- SbGaSe2Te (space group Cm), 2D sheet, 1 layer: PET-OMAD-S (machine-learned potential) (remark: doubtful: it includes the strain energy of another functional's geometry) E_form -0.28 eV atom⁻¹
- Fe2Co3Ga (space group P4/mmm): PBEsol E_form -0.14 eV atom⁻¹
- NbTe4 (space group P4/mcc): PET-MAD-S 1.6 (machine-learned potential) E_form -0.37 eV atom⁻¹
- SnPbSTe (space group R3m): PBE E_form -0.40 eV atom⁻¹